Simulation summary

We ran rev-vdW-DF2 on Al(CH₃CH(CH₂)CH₃) adsorbate on RuAl(110) with mixed Al/Ru termination (remark: this method missed its lab check) and found that its formation energy w.r.t. Al(s) + CH₄(g) + H₂(g) is 0.84 eV.
We ran r²SCAN+rVV10 on rescaled rev-vdW-DF2 geometries on H-doped Mo(100) (one substitutional H in the topmost layer) (vacancy formation included, H at the side of the vacancy) (remark: the same calculation in rev-vdW-DF2 missed its lab check on pure metals; metastable, as the impurity lies lower away from the site) and found that its substitutional formation energy of H on the Mo site relative to ½ H₂(g) and bulk Mo is -0.10 eV and its segregation energy ΔE_seg referenced to a like site 4.6 Å beneath the surface (negative values favour this site) is -3.22 eV.
We ran LAK on r²SCAN geometries on an O atom (bonded to 1 Ga and 3 Zn; 3.21 Å from the defect) at an O vacancy holding one H (charge +1; as H on metal; the missing O was bonded to 1 Ga and 2 Zn; nearest metals Ga at 1.8 Å, Zn at 1.9 Å, Zn at 2.4 Å, Zn at 3.3 Å and Zn at 3.4 Å) in amorphous Ga-Zn-O with Ga:Zn = 1:2 (remark: such values missed their lab check; a learned potential made the glass) and found that its C_Q(¹⁷O) is -1.87 MHz.
When the gas-phase abstraction Rh(C2H4)2(acac) + Br → Rh(CH3C(O)CHC(CH2)O)(C2H4)2 + HBr (acac: acetylacetonate) is calculated with ωB97M-V//ωB97X-D3(BJ) (remark: this method missed its lab check on transition metals' reaction enthalpies), the heat of reaction ΔH at 298 K is 37.6 kJ mol⁻¹, the ΔG_r at 1 bar and 100 °C is 27.7 kJ mol⁻¹, the ΔG_r at 1 bar and 200 °C is 24.5 kJ mol⁻¹, the ΔG_r at 1 bar and 300 °C is 21.1 kJ mol⁻¹ and the ΔG_r at 1 bar and 400 °C is 17.7 kJ mol⁻¹.
We ran r²SCAN with a full core hole on an O atom (neighbours Ga at 1.85 Å (which has 4 O), Ga at 1.87 Å (4 O), Ga at 2.03 Å (4 O); 2.97 Å from the defect) at an O vacancy (charge +2; the missing O was bonded to 3 Ga and 1 Zn; nearest metals Ga at 1.9 Å, Zn at 2.4 Å, Ga at 2.4 Å, Ga at 2.5 Å and Ga at 3.2 Å) in amorphous Ga-Zn-O with Ga:Zn = 5:1 (remark: such values missed their lab check; a learned potential made the glass) and found that its ΔE_onset (O K-edge XAS, relative to the same atom without the defect) is 0.55 eV and its shift in the center of gravity of the O K-edge absorption relative to the same atom without the defect is 0.67 eV.
When La_Hf-Ga_Hf in ordered Hf₀.₅Zr₀.₅O₂ (Pc) (polar orthorhombic phase, Hf and Zr in alternate (001) planes, charge -1, spin 1/2, about C1 symmetry, nucleus: O with 1 Ga at 1.93 Å, 1 O at 2.09 Å, 1 Zr at 2.13 Å and 1 La at 2.44 Å, 2.09 Å from the atom with the most spin) is calculated with DD-PBE0 on HSE06 geometries (remark: this charge is never the stable one; the sign means little, as η is near 1), the nuclear quadrupole coupling constant of ¹⁷O is 6.32 MHz.
When a single titanium adatom at the B-type step edge, with its triangular microfacet, on copper (111) is calculated with RPBE (remark: the same calculation in r2SCAN+rVV10 missed its lab check on metal adatoms), the adsorption energy at the step foot, relative to the free atom (negative = bound) is -3.787 eV.
When ruthenium replacing silicon at the Frank partial dislocation bordering an inserted extra plane in cubic elemental silicon (Si) (Fd3̄m) (Burgers vector 1/3⟨111⟩, line along ⟨110⟩, fault plane (111), core structure: 5/7 ring, with every atom fourfold, one defect per 15.4 Å of line) is calculated with DFT-r2SCAN (remark: this method missed its lab check), the defect–dislocation binding energy for q = 0, positive for attraction is 0.99 eV.
When a Zn atom (bonded to 4 O; 2.57 Å from the defect) at an O vacancy (charge +2; the missing O was bonded to 2 In and 1 Zn; nearest metals Zn at 2.4 Å, Zn at 2.6 Å, In at 2.7 Å, In at 3.0 Å and In at 3.1 Å) in amorphous indium gallium zinc oxide with an atomic ratio of In:Ga:Zn = 2:1:3 is calculated with LAK on r²SCAN geometries (remark: such values missed their lab check; a learned potential made the glass), the ⁶⁷Zn NQCC (C_Q) is 17.5 MHz.
We ran r²SCAN+rVV10 on an orthorhombic (Pca2_1) Hf₀.₅Zr₀.₅O₂(001) ferroelectric capacitor with Pd(110) electrodes at zero bias (film thickness 8 cation planes, chemically ordered alloy, face-centered cubic palladium strained in-plane to match the film, atomically sharp interfaces, single-domain state, P measured from cubic fluorite) (remark: not checked against measurements; an electrode reconstructed) and found that its E_⊥ in the film (normal to the film plane, negative if opposing P) is 2.7 MV/cm.
We ran HISS on an As vacancy near the pseudomorphic Al₀.₂₅Ga₀.₇₅As/GaAs(001) interface (5.0 Å into the Al0.25Ga0.75As from interface 1, at a site bonded to 1 Al + 3 Ga, Fermi level at the VBM of GaAs, against grey As) (remark: one site in one model; the defect moves or rebonds away from this site; not converged with the cell's size; not checked against measurements) and found that its formation energy (q = -3) is 7.68 eV.
When an O atom (neighbours In at 2.07 Å (which has 5 O), In at 2.08 Å (5 O), In at 2.11 Å (5 O); 2.34 Å from the defect) at interstitial H (charge -1; as H on metal; nearest metals In at 1.8 Å, In at 2.1 Å, In at 2.3 Å, In at 2.8 Å and In at 3.5 Å) in amorphous In-Ga-O with In:Ga = 3:1 is calculated with LAK on r²SCAN geometries (remark: such values missed their lab check; a learned potential made the glass; usually not the lowest form at this charge), the C_Q(¹⁷O) is 5.68 MHz and the quadrupolar asymmetry parameter η_Q is 0.40.
We ran r²SCAN+rVV10 on a single Rh adatom at a close-packed step of Ag(100) (remark: this method missed its lab check on metal adatoms; one such structure, met by chance) and found that its E_ads relative to the isolated atom, incorporated or surface-restructured configuration is -4.231 eV.
We ran RPBE on rescaled rev-vdW-DF2 geometries on Pd_Ta defect at a depth of 0.6 Å in N-terminated ε-TaN(101̄1) (remark: the same calculation in rev-vdW-DF2 missed its lab check on pure metals; reference state: metastable, as a structure with a displaced host atom lies over 1 eV lower) and found that its segregation energy ΔE_seg referenced to a like site 3.7 Å beneath the surface (negative values favour this site) is -3.51 eV.
We ran r²SCAN+rVV10 on a gain peak (mostly the N-H stretch of weakly hydrogen-bonded NH2 bonded to Hf and Si) in the infrared difference spectrum (after less before, reacting groups only, field normal to the surface, 20 cm-1 line width) of the step N-H* + Hf(NEtMe)4 → N-Hf(NEtMe)3* + HNEtMe on α-cristobalite SiO₂(101) surface with 4.9 NH₂/nm² (computational cell 1.6 nm² in area) (remark: not checked against measurements; one of several forms of this termination; the product may have lower forms) and found that its height-matched single-line IR intensity gained per simulation cell is 21 km/mol.
We ran r²SCAN ΔSCF on HSE06 geometries on a Si atom (bonded to 1 H at 1.47 Å, 2 Si at 2.34 to 2.35 Å and 1 Ge at 2.38 Å; bonded to the added H; 4.6 Å into the Si0.75Ge0.25 from the Si0.75Ge0.25/SiO2 interface at the channel's upper face) at a Si vacancy with added 4 H (charge 0; 3.0 Å into the Si0.75Ge0.25 from the Si0.75Ge0.25/SiO2 interface at the channel's upper face) in a stack of HfO₂/SiO₂ on Si₀.₇₅Ge₀.₂₅(001) pseudomorphically strained to Si (remark: atoms' shifts narrowly missed their lab check; one small model of the interface; the alloy is an ordered stand-in; the frozen core made Si's shifts 12% too large in test molecules) and found that its Si 2p XPS chemical shift relative to the average binding energy inside defect-free Si₀.₇₅Ge₀.₂₅ is -0.01 eV.
We ran r²SCAN-D4//ωB97X-D3(BJ) on gaseous TaO(OH)(OtBu)2 (name: bis(tert-butoxo)(hydroxo)oxotantalum) (remark: not checked against measurements) and found that its ionisation energy (vertical) is 9.12 eV and its adiabatic IE is 8.99 eV.
We ran HISS on In on Si's site near the interface of amorphous SiO2 on amorphous InGaZnO4 (model 2) (3.0 Å into the amorphous SiO2 from interface 1, at a site bonded to 4 O) (remark: one site in one model; a metastable level in HSE06; the same calculation in HSE06 missed its lab check) and found that its (0/-1) charge transition level above the VBM of amorphous InGaZnO₄ is 1.28 eV.
When Sc_Zr-Ge_Zr in monoclinic zirconium oxide (P2₁/c) (net charge -1 e) is calculated with DFT-r2SCAN, the Q_O (Bader, single atom at r = 1.1 Å from the defect centre) is -1.31 e, the Q_O (Bader, single atom at r = 2.1 Å from the defect centre) is -1.30 e, the Q_O (Bader, single atom at r = 2.2 Å from the defect centre) is -1.29 e, the Q_O (Bader, single atom at r = 2.4 Å from the defect centre) is -1.30 e, the Q_O (Bader, single atom at r = 2.8 Å from the defect centre) is -1.37 e and the Q_O (Bader, single atom at r = 2.9 Å from the defect centre) is -1.33 e.
We ran DFT-r2SCAN on an O atom (neighbours In at 2.07 Å (which has 5 O), In at 2.08 Å (6 O), In at 2.14 Å (6 O), Zn at 2.20 Å (5 O)) in amorphous In-Zn oxide (In:Zn = 2:1) (defect-free, quenched sample 8) (remark: not checked against measurements; a learned potential made the glass) and found that its O 1s BE shift (initial state only) vs. mean O BE of the defect-free film is -0.61 eV.
When the reaction Ir(cod)(Cp)* → Ir(cod)* + (Cp)* on Ir(111) precovered with 1.2 (Cp) per nm² (1.61 nm² cell, cod: 1,5-cyclooctadiene) is calculated with rev-vdW-DF2 (remark: this method missed its lab check on clean surfaces' barriers; DFT didn't follow the whole path), the forward activation barrier from the adsorbed reactant is 1.11 eV.
When a Zn atom (bonded to 4 O; 2.41 Å from the defect) at interstitial H (charge -1; as a hydroxyl; nearest metals Zn at 2.4 Å, Zn at 2.4 Å, Zn at 2.4 Å, Ga at 2.6 Å and In at 2.7 Å) in amorphous indium gallium zinc oxide with an atomic ratio of In:Ga:Zn = 5:1:6 is calculated with HSE06 on r²SCAN geometries (remark: such values missed their lab check; a learned potential made the glass; it may ionize in a larger cell; metals trap two of the electrons, and in HSE06 such forms are almost never as stable as charge +1; includes a lasting rearrangement of the glass), the ⁶⁷Zn NQCC (C_Q) is -17.6 MHz.
When a C atom (in a molecule with no bond to the surface; bonded to H, 2 C and Ru; one of 5 alike) of intact adsorbed (2,4-dimethylpentadienyl)(ethylcyclopentadienyl)ruthenium on amorphous Al₂O₃ surface with OH at an areal density of 7.2 nm⁻² (0.90 nm⁻² coverage) is calculated with HSE06 ΔSCF on r²SCAN+rVV10 geometries (remark: not checked against measurements; one small patch, and a learned potential made the glass; the surface is metastable, as it has a lower form), the core-level C 1s binding-energy shift (relative to C bonded to H, 2 C and Ru in gaseous Ru(EtCp)(dmpd), a mean over 5 such atoms) is -0.21 eV.
We ran r²SCAN+rVV10 on a surface Ta atom (bonded to 10 Ta, and to N of the adsorbate; 0.3 Å above the adsorbate-free surface's top heavy atom; one of 4 alike) beside the adsorbed product of the step Ti(NMe2)4 → Ti(NMe2)3* + NMe2* on clean Ta(110) surface (0.81 nm⁻² coverage) (remark: the product may have lower forms) and found that its smallest bonded Ta–Ta distance is 2.81 Å, its maximum Ta–Ta bond length is 3.46 Å and its r(Ta_surf–N_ads) is 2.24 Å.
We ran LAK on r²SCAN geometries on an In atom (bonded to 6 O; 3.12 Å from the defect) at an O vacancy holding one H (charge +1; as H on metal; the missing O was bonded to 2 In, 1 Ga and 1 Zn; nearest metals Ga at 1.9 Å, Zn at 2.1 Å, In at 2.3 Å, In at 2.7 Å and In at 3.2 Å) in amorphous indium gallium zinc oxide with an atomic ratio of In:Ga:Zn = 3:2:1 (remark: such values missed their lab check, which had only other elements; a learned potential made the glass; the sign means little, as η is near 1) and found that its quadrupole coupling constant C_Q of ¹¹⁵In is 272 MHz.
When missing O atom near the interface of amorphous La₂O₃ with amorphous HfO₂ (distance to interface 1 = 5.4 Å, in a-HfO₂, Hf coordination number 3) is calculated with HISS (remark: one site in one model; a metastable level in HSE06; the carrier is trapped on other atoms nearby; the same calculation in HSE06 missed its lab check), the (-1/-2) charge transition level above the VBM of amorphous La₂O₃ is 4.21 eV.
When V_Si near the Si₂N₂O/Si(001) interface (3.5 Å on the Si side of interface 1, site bonded to 4 Si atoms) is calculated with DFT-HSE06 (remark: one site in one model; one charge is only metastable; a nearby site is lower; a lower state of another sort isn't counted; a broken-symmetry spin state; this method missed its lab check), the energy of the +2/+1 charge transition level above the valence-band maximum of silicon is -0.28 eV, the energy from the +2/+1 defect level up to the conduction band minimum of silicon is 1.41 eV, the (+2/+1) charge transition level above the VBM of amorphous Si₂N₂O is 1.21 eV and the (+2/+1) charge transition level below the CBM of amorphous Si₂N₂O is 3.80 eV.
We ran ωB97M-V/SMD//B3LYP-D4 on the first transition state of OH⁻-driven Si-O bond cleavage in water for Si(CH₃)(OH)₂-OSiH₃, a cluster representing low-k organosilicate glass (OSG) (1 further explicit water, etchant at 1 mol/L, associative path; at this point: Si-O forms and H transfer) and found that its Wiberg bond order between the central Si and the leaving O is 0.61, its IAO charge on the central Si atom is 1.79 e, its IAO atomic charge on the departing O atom is -1.04 e and its Wiberg bond index (WBI) for the incipient Si–O bond is 0.23.
When a single Cu adatom on Al(111) with both in-plane lattice constants reduced by 3% is calculated with r²SCAN+rVV10, the energy change upon incorporation by exchange with a surface atom is -0.409 eV.
We ran r²SCAN+rVV10 on lone cesium atom on a free-standing one-layer GaSe membrane with one missing Se atom in the top face (remark: this method missed its lab check; may not be converged) and found that its E_TS − E_free atom for penetration through the sheet is 2.58 eV, its energy of the penetration transition state referenced to bulk Cs is 3.35 eV and its transition-state energy of through-layer migration, adatom on the pristine layer as reference is 3.90 eV.
When intermediate no. 3 in the aqueous reaction of the OH⁻ anion that cleaves the Si-Ge bond of SiF₃-Ge(SiH₃)₃, a SiGe cluster model (3 further explicit waters, etchant at 1 mol/L, associative path; at this point: with the bond broken and a new group on the center) is calculated with B3LYP-D4/C-PCM, the interatomic distance r(Si-Ge) for the bond to the departing group is 4.265 Å.
We ran optB88-vdW//rev-vdW-DF2 on atomic I on Al-terminated Al₃Ta(110) with 17.2 Al per nm² preadsorbed (slab area 1.4 × 10⁻¹⁴ cm² per cell) (remark: the same calculation in rev-vdW-DF2 missed its lab check on clean surfaces) and found that its surface binding energy of the adsorbate, E_b (negative if bound) is -2.71 eV and its ΔE_ads relative to the clean surface (positive = weaker adsorption) is 0.19 eV.